DFT results

Compound, Space group, System, Method, Remark, Result, measured
CaCdCu4O6, P21/m, -, SevenNet-l3i5 (machine-learned potential), without LO-TO splitting, highest Γ-point phonon frequency 558 cm-1, -
Pb₃Si, Pmma, -, DFT (LDA), -, mean density of states in a window of roughly ±0.2 eV centred on EF 0.266 states/eV per atom, -
UAg₂Ge₂, I4/mmm, -, DFT (r2SCAN), -, mean density of states in a window of roughly ±0.2 eV centred on EF 0.384 states/eV per atom; spin polarization P close to the Fermi level 45.48 %; maximum atom-resolved spin moment 2.697 μB, -
Mo₆SnPb, Pm3̄, -, RPA@r2SCAN, -, ΔEf 0.18 eV per atom, -
K₂CaPbCl₆, Fm3̄m, -, DFT (r2SCAN), -, atomic volume 33.4 Å3/atom, -
Sr₂VGeO₆, Fm3̄m, strained +1.5% in shear between [001] and [110], DFT (PBEsol), -, magnetic moment per atom 0.10 μB per atom, -
MgAs₂O₆, P4̄2₁m, -, DFT (LDA), doubtful: it includes the strain energy of another functional's geometry, ΔEf -1.76 eV per atom, -
Cd4OS3, Pmn21, +3% uniaxial strain along [100], SevenNet-l3i5 (machine-learned potential), -, elastic strain energy 2.942 meV/atom; uniaxial normal stress (compression negative) 1.342 GPa, -
InGa₂TeSe₂, -, "atomically thin sheet, +1% in-plane uniaxial strain perpendicular to the shortest lattice vector", PET-OMAD-S (machine-learned potential), -, elastic strain energy 0.557 meV/atom; 2D uniaxial stress σ (positive in tension) 0.525 N/m, -
Ba₂YZrO₆, C2/m, P = 10 GPa, DFT (r2SCAN), -, atomic volume 14.8 Å3/atom, -
Pb3SnS2Se2, Pmm2, -, SOGGA, -, minimum optical phonon frequency ω_min at the Γ point (imaginary modes negative) -88.79 cm-1, -
bcc Sn, Im-3m, at 4.5 GPa, HSE03, -, calculated band gap Eg 0.00 eV, "Sn (α, Fd-3m) at ambient pressure: band gap 0.0 eV (300 K)"